First-principles data

According to HSEsol, La3Y2Si2O12 (C2/m) (remark: doubtful: the cell and its end members may not have kept one structure) has an energy of mixing from Y5Si2O12 and La5Si2O12 in the C2/m structure of -0.881 meV/atom.